With rev-vdW-DF2, we obtain for Ti(NH₂)I₃ adsorbed on the N/Ti termination of TiN(100) a shortest interfacial Ti–N bond, adsorbate Ti to surface N of 1.96 angstrom, a shortest bond between an Ti atom of the adsorbate and an Ti atom of the surface of 2.95 angstrom, a shortest interfacial I–Ti bond, adsorbate I to surface Ti of 2.90 angstrom, a shortest interfacial N–Ti bond, adsorbate N to surface Ti of 2.16 angstrom, a longest titanium-iodine bond length in the adsorbate of 2.80 angstrom and a Ti–N bond distance in the adsorbate of 2.06 angstrom.